DFT results

HISS gives Fe on Si's site in α-quartz SiO2 [P3221] (net spin 3 μB at charge +1 and 4 μB at charge 0) (remark: such values missed their lab check) a vertical emission energy if radiative (electron capture at charge +1) of 6.96 eV and a vertical photoionization energy (hole release from charge +1) of 2.02 eV. r2SCAN+rVV10 gives rock salt AlN with Yb on 8.33% of the cation sites (stress-free, one quasi-random Al44Yb4N48 cell) an effective coordination number of Al of 5.9, a mean bond length of Al of 2.038 Å, an effective coordination number of Yb of 6.0, a mean bond length of Yb of 2.208 Å, an effective coordination number of N of 5.8 and a mean bond length of N of 2.047 Å. rev-vdW-DF2 gives an ordered monolayer of the alcohol C18H38O (R-OH → RO* + H*, R = octadecyl, H* on a surface anion) on bare α-Al2O3(0001) (5.11 molecules per nm², 1 per cell) a number of gauche bonds in the tails of 0 per cell, a mean number of bonds to the surface of 1 per molecule and a bond length from the molecule's O to the surface's Al of 1.71 Å. PBEsol ΔSCF on r2SCAN+rVV10 geometries gives a surface Ir atom (bonded to 9 Ir, and to Si of the adsorbate; 1.2 Å below the adsorbate-free surface's top heavy atom) beside intact adsorbed SiH2 on O-covered Ir(111) (0.25 ML, fcc sites, 2×2) (adsorbate coverage of 0.98 per nm²) (remark: its lab check passed, but had no case like this; at best metastable, as a reacted form is lower; a bond of the surface opens) a core-level Ir 4f7/2 binding energy (from the Fermi level, calibrated to one measured line) of 60.29 eV and a core-level Ir 4f7/2 binding-energy shift (relative to the substrate's own line) of -0.52 eV. rev-vdW-DF2//r2SCAN+rVV10 gives the reaction Ru(acac)3* → Ru(acac)3(g) at the added Ru atom (originally bonded to 3 Ru) on Ru(0001) with an adatom (surface unit cell of 1.57 nm²) (remark: not checked against measurements; crowded by its periodic images; its electronic state is in doubt) a desorption energy of the etch product of 3.62 eV. r2SCAN+rVV10 on rev-vdW-DF2 geometries gives an ordered monolayer of the silanetriol C12H28O3Si (O-H* + R-Si(OH)3 → O-Si(OH)2R* + H2O, R = dodecyl) on (0001)-oriented β-Si3N4 functionalized with OH (6.0 nm⁻²) and NH (6.0 nm⁻²) (remark: this kind of calculation missed its lab check; the silanes aren't cross-linked) a packing density with the lowest energy per molecule (out of 2 and 4) of 2.00 molecules/nm². harmonic transition-state theory on RPBE//rev-vdW-DF2 predicts that the reaction SiF3N(CH3)2* → SiF2N(CH3)2* + F* on Si-terminated Mo3Si(110) (remark: the barrier may be too low, as DFT didn't follow the whole path; DFT didn't follow the whole path) has a log10 of the backward rate constant in s⁻¹ (300 °C, per site at unit coverages) of -0.6 and a log10 of the reaction probability per collision from the gas (300 °C) of -17.0. DFT (LDA) predicts that polar orthorhombic (Pca21) HfO2 with Al on 6.25% of the cation sites and compensating vacancies on 1.56% of the O sites ((111) film at 0% biaxial strain, one quasi-random Hf30Al2O63 cell, lowest unconstrained path found for polarization reversal in 32 formula units) (remark: not checked against measurements) has a switching barrier of 44.7 meV per formula unit. DFT (r2SCAN) predicts that the bcc Mo Σ3(110) twist GB with Sn solute (with 1.19 solute atoms per square nanometre) (remark: this method missed its lab check) has a segregation energy from its most stable site in bulk Mo (negative if bound) (most stable site) of -0.14 eV. r2SCAN-D4//PBE0-D3(BJ) predicts that the gas-phase reaction Li(OMe) → LiH + HCHO (remark: not checked against measurements) has a reaction enthalpy at 298 K of 236.1 kJ/mol. harmonic transition-state theory on rev-vdW-DF2 gives cleavage of adsorbed cyclo[CH(SiI)CHCHCHCH] into adsorbed cyclopentadienyl and adsorbed SiI on the Si-terminated CoSi2(111) surface (remark: this method missed its lab check on barriers) a log10 of the forward rate constant in s⁻¹ (200 °C) of 8.3, a log10 of the forward rate constant in s⁻¹ (300 °C) of 9.4, a log10 of the forward rate constant in s⁻¹ (400 °C) of 10.1 and a log10 of the backward rate constant in s⁻¹ (300 °C, per site at unit coverages) of 8.2. DD-PBE0 predicts that N_O in amorphous In-Ga-Zn-O (In:Ga:Zn = 4:1:1) (threefold O site in the pristine host, with Ga at 1.82 Å and In at 2.11 and 2.17 Å) (remark: a learned potential made the glass; not checked against measurements, and a related check on crystals missed; one site in one model) has a reaction energy of filling the O vacancy (negative if favourable) (from ½N2, charge 0 when empty and -1 when filled, Fermi level at the conduction band minimum) of 0.64 eV and a reaction energy of filling the O vacancy (negative if favourable) (from ½N2, charge +2 when empty and -1 when filled, Fermi level at the conduction band minimum) of 0.82 eV.